the reaction Ru(acac)3(g) + 24 O3(g) → Ru(s) + 15 CO2(g) + 21/2 H2(g) + 24 O2(g) (acac: acetylacetonate) was studied in r²SCAN+rVV10//rev-vdW-DF2 (remark: this method missed its lab check, putting depositions too far uphill), where its electronic reaction energy equals -86.98 eV, its reaction free energy with each gas at 1 bar (200 °C) equals -104.35 eV, its reaction free energy with each gas at 1 bar (300 °C) equals -107.62 eV and its reaction free energy with each gas at 1 bar (400 °C) equals -110.87 eV. Within rev-vdW-DF2, the reaction 2 Ni(CH2CHCH2)Cp(g) + SiH2Cl2(g) → Ni2Si(s) + 2 CpH(g) + 2 CH2CCH2(g) + 2 HCl(g) (remark: this method missed its lab check, putting depositions too far uphill) is found to have an electronic reaction energy of 1.56 eV, a reaction free energy with each gas at 1 bar (200 °C) of -0.80 eV, a reaction free energy with each gas at 1 bar (300 °C) of -1.25 eV and a reaction free energy with each gas at 1 bar (400 °C) of -1.69 eV. Within RPBE//rev-vdW-DF2, the reaction Rh(CH2CHCH2)(CO)2(g) → Rh(s) + 3/2 C2H2(g) + 2 CO(g) + H2(g) (remark: this method missed its lab check, putting depositions too far uphill) is found to have an electronic reaction energy of 4.52 eV, a reaction free energy with each gas at 1 bar (200 °C) of 1.82 eV, a reaction free energy with each gas at 1 bar (300 °C) of 1.34 eV and a reaction free energy with each gas at 1 bar (400 °C) of 0.86 eV. the reaction Ni(CH2CHCH2)Cp(g) + 4 SiH3Cl(g) → NiSi2(s) + CpH(g) + CH3CHCH2(g) + 2 SiCl2(g) + 5 H2(g) was studied in r²SCAN+rVV10//rev-vdW-DF2 (remark: this method missed its lab check, putting depositions too far uphill), where its electronic reaction energy equals 0.92 eV, its reaction free energy with each gas at 1 bar (200 °C) equals -1.56 eV, its reaction free energy with each gas at 1 bar (300 °C) equals -2.05 eV and its reaction free energy with each gas at 1 bar (400 °C) equals -2.54 eV. the reaction RhCp(CO)2(g) + 2 AlH3(N(CH3)3)(g) → RhAl(s) + AlCp(g) + 2 N(CH3)3(g) + 2 CO(g) + 3 H2(g) was studied in optB88-vdW//rev-vdW-DF2 (remark: this method missed its lab check, putting depositions too far uphill), where its electronic reaction energy equals 0.18 eV, its reaction free energy with each gas at 1 bar (200 °C) equals -3.07 eV, its reaction free energy with each gas at 1 bar (300 °C) equals -3.70 eV and its reaction free energy with each gas at 1 bar (400 °C) equals -4.32 eV. Within r²SCAN+rVV10//rev-vdW-DF2, the reaction SiH3CH3(g) → SiC(s) + 3 H2(g) (remark: not checked against measurements) is found to have an electronic reaction energy of 0.08 eV, a reaction free energy with each gas at 1 bar (200 °C) of -1.11 eV, a reaction free energy with each gas at 1 bar (300 °C) of -1.29 eV and a reaction free energy with each gas at 1 bar (400 °C) of -1.48 eV. Within optB88-vdW//rev-vdW-DF2, the reaction NbH3Cp2(g) + 43/12 SiH2I2(g) → NbSi2(s) + 19/12 SiI4(g) + 10/3 CH3CCH(g) + 3 H2(g) + 5/6 HI(g) (remark: this method missed its lab check, putting depositions too far uphill) is found to have an electronic reaction energy of 4.07 eV, a reaction free energy with each gas at 1 bar (200 °C) of 1.15 eV, a reaction free energy with each gas at 1 bar (300 °C) of 0.56 eV and a reaction free energy with each gas at 1 bar (400 °C) of -0.02 eV. the reaction 1/2 [CoCl2]2(g) + 3 SiH4(g) → CoSi2(s) + SiCl2(g) + 6 H2(g) was studied in r²SCAN+rVV10//rev-vdW-DF2 (remark: this method missed its lab check, putting depositions too far uphill), where its electronic reaction energy equals -1.74 eV, its reaction free energy with each gas at 1 bar (200 °C) equals -3.61 eV, its reaction free energy with each gas at 1 bar (300 °C) equals -3.96 eV and its reaction free energy with each gas at 1 bar (400 °C) equals -4.31 eV. Within optB88-vdW//rev-vdW-DF2, the reaction Ir(CH2CHCH2)3(g) → Ir(s) + 2 CH2CCH2(g) + 3/2 C2H2(g) + 2 H2(g) (remark: this method missed its lab check, putting depositions too far uphill) is found to have an electronic reaction energy of 5.25 eV, a reaction free energy with each gas at 1 bar (200 °C) of 1.24 eV, a reaction free energy with each gas at 1 bar (300 °C) of 0.54 eV and a reaction free energy with each gas at 1 bar (400 °C) of -0.15 eV. Within r²SCAN+rVV10//rev-vdW-DF2, the reaction 2 PtCl2(CO)2(g) + 2 SiH2I2(g) → Pt2Si(s) + SiCl4(g) + 4 CO(g) + 2 H2(g) + 2 I2(g) (remark: this method missed its lab check, putting depositions too far uphill) is found to have an electronic reaction energy of -0.40 eV, a reaction free energy with each gas at 1 bar (200 °C) of -3.46 eV, a reaction free energy with each gas at 1 bar (300 °C) of -4.04 eV and a reaction free energy with each gas at 1 bar (400 °C) of -4.61 eV. Within RPBE//rev-vdW-DF2, the reaction Mo((CH3)3CN)2Cl2(g) + 9 H2O2(g) → Mo(s) + 2 CH3CN(g) + 4 CO(g) + 2 HCl(g) + 14 H2O(g) (remark: this method missed its lab check, putting depositions too far uphill) is found to have an electronic reaction energy of -20.41 eV, a reaction free energy with each gas at 1 bar (200 °C) of -29.77 eV, a reaction free energy with each gas at 1 bar (300 °C) of -31.54 eV and a reaction free energy with each gas at 1 bar (400 °C) of -33.28 eV. the reaction 3 Ir(C2H4)2Cp(g) + 1/2 Si2Cl6(g) + 3 H2(g) → Ir3Si(s) + 3 CpH(g) + 6 C2H4(g) + 3 HCl(g) was studied in r²SCAN+rVV10//rev-vdW-DF2 (remark: this method missed its lab check, putting depositions too far uphill), where its electronic reaction energy equals 0.87 eV, its reaction free energy with each gas at 1 bar (200 °C) equals -3.64 eV, its reaction free energy with each gas at 1 bar (300 °C) equals -4.55 eV and its reaction free energy with each gas at 1 bar (400 °C) equals -5.44 eV.